DFT results

TiRu4NiAl2 (R-3m), V_Ru⁰ center (14-fold site), 32-atom simulation cell, with respect to the elemental phases by DFT (PBEsol) => energy of formation 1.95 eV
PdNi2S4 (I4_1/amd), Ni_Pd⁰ center, 28-atom simulation cell, with respect to the elemental phases by TPSS (remark: doubtful: it includes the strain energy of another functional's geometry) => energy of formation -0.37 eV